Calculated properties

| crystal | symmetry | case | functional | remark | conduction band minimum below the vacuum level [eV] | measured |
|---|---|---|---|---|---|---|
| ZnSiO3(100) surface | C2/m | slab thickness = 10.0 Å | revPBE | - | 4.54 | - |
| 1T-HfSe2 | - | isolated sheet, 3-layer-thick film | r2SCAN+rVV10 | - | 5.10 | - |
| alpha-quartz SiO2(0001) surface | - | slab thickness = 7.3 Å | PBEsol | - | 4.91 | SiO2 (amorphous): electron affinity = 0.9 eV (300 K, approximate) |
| ordered AlP0.5As0.5(11-20) surface | R3m | slab thickness = 9.9 Å | PBEsol+D3(BJ) | - | 4.67 | - |
| wurtzite LiI(10-10) surface | - | slab thickness = 11.9 Å | PBE+D2 | - | 2.18 | LiI (Fm-3m): electron affinity = 1.4 eV |
| rutile MgF2(100) surface | - | slab thickness = 4.6 Å | HSE06@PBE | - | 2.59 | - |
| diamond cubic Si(001) surface | Fd-3m | d_slab = 14.9 Å, hydrogen termination | HSE06@PBE | - | 3.64 | - |
| ordered In0.5Ga0.5N(11-20) surface | P3m1 | slab thickness = 10.1 Å | PBEsol | - | 4.69 | - |
| romarchite (SnO) | - | isolated sheet, 3-layer-thick film | r2SCAN+D3(BJ) | - | 3.76 | SnO (P4/nmm): electron affinity = 3.8 eV (printed film about 4 nm thick, UPS) |
| ordered Sn0.5Ge0.5Se | P21/m | isolated sheet, 1-layer | rev-vdW-DF2 | - | 4.12 | - |
| ZrSiC2(10-10) surface | P63mc | slab thickness = 5.7 Å | PBE | - | 2.92 | - |
| GaVC2 | P63mc | (10-10) surface, 8.6 Å film | optB88-vdW | - | 3.86 | - |
| SnPtS2Se2 | P2/m | isolated sheet, 3-layer-thick film | r2SCAN+D3(BJ) | - | 4.84 | - |
| 1T-SnSSe | - | isolated sheet, 2-layer-thick film | PBE0@PBE | doubtful | 5.04 | - |
| GaTeCl | Pnnm | sheet, 3 layers | PBE+D3(BJ) | - | 4.27 | - |
| ordered Si0.5Ge0.25Sn0.25(11-20) surface | R3m | d_slab = 6.1 Å, hydrogen termination | r2SCAN | - | 3.24 | - |